Computed values

* near-interfacial V_O in an amorphous Al$_2$O$_3$/SiO$_2$ bilayer, both layers amorphous, in the amorphous SiO$_2$, 0.5 Å away from interface 1: TASK (remark: one site in one model; one charge is only metastable; the defect moves or rebonds away from this site; the same calculation in HSE06 missed its lab check) trap energy E$_T$ − E$_V$ for the 0/-1 transition, with respect to the a-Al$_2$O$_3$ valence band 6.16 eV
* interstitial O near the interface of Al2O3 on GaN(0001), 3.8 Å into the amorphous Al2O3 from interface 1, the Ga face, (0001), of GaN against Al2O3, bonded to 2 Al + 1 O at charge 0, bonded to 3 Al at charge -2: HSE (remark: one site in one model; a metastable level; this method missed its lab check) trap energy E$_T$ − E$_V$ for the -1/-2 transition, with respect to the a-Al$_2$O$_3$ valence band 1.52 eV, energy from the -1/-2 transition level up to the amorphous Al$_2$O$_3$ CBM 3.92 eV
* O monovacancy near the interface of ZnO(11-20) capped with amorphous Al$_2$O$_3$, at a depth of 0.8 Å in amorphous Al$_2$O$_3$ from interface 2, with 2 Al and 1 Zn nearest neighbors: HSE (remark: one site in one model; one charge is only metastable; includes a wider rearrangement of the stack; not converged with the cell's size; a lower structure may be missing; this method missed its lab check) trap energy E$_T$ − E$_V$ for the +2/0 transition, with respect to the a-Al$_2$O$_3$ valence band 3.55 eV, energy from the +2/0 transition level up to the amorphous Al$_2$O$_3$ CBM 1.89 eV